DFT results

Sr2ZrHfO6 in P4mm, no. 99 by PBE -> theoretical E_g (direct) 3.762 eV
BaSrZr2O6 in Amm2, no. 38 by r2SCAN -> theoretical E_g (direct) 4.115 eV